Simulation summary

At the r2SCAN+rVV10 level, Rb₅Br₄Cl (No. 139) shows a ΔEf of -2.04 eV/atom. According to DFT-r2SCAN, Mg₃VIr₄ (No. 123) has a ΔEf of -0.50 eV/atom. At the DFT-r2SCAN level, ScMn₆Ga₆ (No. 44) shows a ΔEf of -0.28 eV/atom. At the DFT-r2SCAN level, MnRhAs2 (Pmn21) shows a ΔEf of -0.46 eV/atom. According to r2SCAN+rVV10, Y₈SeS₃ (No. 166) has a ΔEf of -1.45 eV/atom. At the DFT-r2SCAN level, FeCo₃N (No. 221) shows a ΔEf of -0.01 eV/atom. At the r2SCAN+rVV10 level, Tl₆MgCl₈ (No. 225) shows a ΔEf of -1.37 eV/atom. According to r2SCAN+U, Ca₂MnSbO₆ (No. 2) has a ΔEf of -2.54 eV/atom. At the DFT-r2SCAN level, D-type erbium disilicate shows a ΔEf of -3.54 eV/atom. At the DFT-r2SCAN level, Sr₂AuZn₄Sn₃ (No. 115) shows a ΔEf of -0.44 eV/atom. At the r2SCAN+rVV10 level, In2Se5 (I4/m) shows a ΔEf of -0.44 eV/atom. At the DFT-r2SCAN level, Zr₅VSb₂ (No. 140) shows a ΔEf of -0.56 eV/atom. At the r2SCAN+rVV10 level, Cs₄YbSn₃Se₉ (No. 146) shows a ΔEf of -1.15 eV/atom. At the DFT-r2SCAN level, CsNbO(P2O7) (P21/c) shows a ΔEf of -2.60 eV/atom. According to r2SCAN+rVV10, K₅AuO₂Br₂ (No. 55) has a ΔEf of -1.53 eV/atom. At the DFT-r2SCAN level, Mg₄TaPd₁₅ (No. 123) shows a ΔEf of -0.49 eV/atom. At the DFT-r2SCAN level, ScHf₂Ge₂ (No. 127) shows a ΔEf of -0.74 eV/atom. According to r2SCAN+rVV10, Cs₃Ag₂Br₂Cl₃ (No. 139) has a ΔEf of -1.54 eV/atom. At the DFT-r2SCAN level, Mg₅CuIn₄ (No. 123) shows a ΔEf of -0.11 eV/atom. According to DFT-r2SCAN, Ba₃BiSb₂O₉ (No. 164) has a ΔEf of -2.18 eV/atom. At the DFT-r2SCAN level, NbPdAuZn (No. 99) shows a ΔEf of -0.32 eV/atom. According to DFT-r2SCAN, V7Au (I4/mmm) has a ΔEf of -0.05 eV/atom. According to DFT-r2SCAN, HfZrPd₂ (No. 123) has a ΔEf of -0.58 eV/atom. According to DFT-r2SCAN, Y₂Cu₅Ga₃ (No. 72) has a ΔEf of -0.39 eV/atom. At the DFT-r2SCAN level, TiNb2V (P4/mmm) shows a ΔEf of 0.05 eV/atom. According to r2SCAN+rVV10, TlGaSnSe₃ (No. 63) has a ΔEf of -0.53 eV/atom. According to r2SCAN+rVV10, C₁₀H₁₈AuClCuN₄O₄ (No. 20) has a ΔEf of -0.11 eV/atom. At the r2SCAN+U level, Rb₂InNpCl₆ (No. 14) shows a ΔEf of -2.06 eV/atom. At the r2SCAN+U+rVV10 level, TlAgFeCl5 (C2/c) shows a ΔEf of -0.96 eV/atom. According to DFT-r2SCAN, Sc₄Mo₂Ge₃C₃ (No. 15) has a ΔEf of -0.68 eV/atom. According to r2SCAN+rVV10, Cs₂KUTe₄ (No. 10) has a ΔEf of -1.13 eV/atom. According to DFT-r2SCAN, Li₂HfN₂ (No. 164) has a ΔEf of -1.36 eV/atom.